DFT results

(cyclopentadienyl)trimethoxohafnium adsorbed on a full inhibitor layer of aniline (bound by aniline + OH* → C6H6N* + H2O; 4.2 per nm²) on amorphous HfO2 with 6.7 OH per nm² (1.19 nm² cell) was studied in transition-state theory on r2SCAN+rVV10 (remark: not checked against measurements; one patch of a glass that a learned potential made; with estimated vibrations), where its activation energy of non-dissociative desorption at 250 °C (Arrhenius) equals 0.62 eV, its log10 of the prefactor of molecular desorption in s⁻¹ at 250 °C equals 18.3, its lg(k_des/s⁻¹), molecular desorption, T = 150 °C equals 11.0 and its lg(k_des/s⁻¹), molecular desorption, T = 250 °C equals 12.4.

Dicarbonyl(cyclopentadienyl)(ethyl)ruthenium adsorbed on a full inhibitor layer of acetic acid (bound by AcOH + OH* → C2H3O2* + H2O; 3.4 per nm²) on amorphous SiO2 with 4.1 OH/nm² (1.45 nm² cell) was studied in transition-state theory on rev-vdW-DF2//r2SCAN+rVV10 (remark: not checked against measurements; one patch of a glass that a learned potential made; the slab has a lower form; with estimated vibrations), where its activation energy of non-dissociative desorption at 250 °C (Arrhenius) equals 0.54 eV, its lg(k_des/s⁻¹), molecular desorption, T = 150 °C equals 11.5 and its lg(k_des/s⁻¹), molecular desorption, T = 250 °C equals 12.7.

Within transition-state theory on r2SCAN+rVV10, MoCl5 adsorbed on a full inhibitor layer of phenylphosphonic acid (bound by PhPO3H2 → PC6H6O3* + ½ H2; 2.0 per nm²), less one molecule per cell, on clean W(110) surface (1.48 nm² cell) (remark: not checked against measurements; with estimated vibrations) is found to have an activation energy of non-dissociative desorption at 400 °C (Arrhenius) of 6.71 eV, a log10 of the prefactor of molecular desorption in s⁻¹ at 400 °C of 18.7, a lg(k_des/s⁻¹), molecular desorption, T = 250 °C of -46.0, a lg(k_des/s⁻¹), molecular desorption, T = 400 °C of -31.5 and a lg(k_des/s⁻¹), molecular desorption, T = 550 °C of -22.4.

Bis(N,N'-diisopropylacetamidinato)cobalt adsorbed on clean Ru(0001) surface (1.57 nm² cell) was studied in transition-state theory on optB88-vdW//r2SCAN+rVV10 (remark: not checked against measurements; the adsorbed molecule has a nearly broken bond), where its activation energy of non-dissociative desorption at 250 °C (Arrhenius) equals 3.92 eV, its lg(k_des/s⁻¹), molecular desorption, T = 150 °C equals -20.6, its lg(k_des/s⁻¹), molecular desorption, T = 250 °C equals -11.6, its lg(k_des/s⁻¹), molecular desorption, T = 350 °C equals -5.6 and its lg(k_des/s⁻¹), molecular desorption, T = 450 °C equals -1.3.

Within transition-state theory on optB88-vdW//r2SCAN+rVV10, H2 adsorbed on TiN(111), with a full layer of O in the places of the next N, and H on one O in three, carrying the product of Ru(chd)(CO)3 → Ru(chd)(CO)2* + CO (0.93 nm² cell) (remark: not checked against measurements) is found to have an activation energy of non-dissociative desorption at 250 °C (Arrhenius) of 0.05 eV, a lg(k_des/s⁻¹), molecular desorption, T = 150 °C of 12.3, a lg(k_des/s⁻¹), molecular desorption, T = 250 °C of 12.4, a lg(k_des/s⁻¹), molecular desorption, T = 350 °C of 12.5 and a lg(k_des/s⁻¹), molecular desorption, T = 450 °C of 12.5.